First-principles data

DFT-PBEsol run on intermetallic MoNi14Ga (P4/mmm, No. 123), neutral H_i defect, 32-atom simulation cell, with respect to the elemental phases finished: defect formation enthalpy ΔH_f = -0.24 eV